With PBEsol on rescaled r2SCAN geometries (VASP), we obtain for boron occupying the carbon site at a single Shockley fault with (3,1) stacking on the (0001) plane of hexagonal SiC (carborundum) (P6_3mc, #186) (4H polytype, Zhdanov numbers counted towards the Si face, charge -1) (remark: not checked against measurements; uncertain by about 0.005 eV from the potential step across the fault) an energy change on moving the guest from a bulk cubic site on its lower-energy side of the polar fault to the site nearest the fault plane (negative if bound) of -0.049 eV.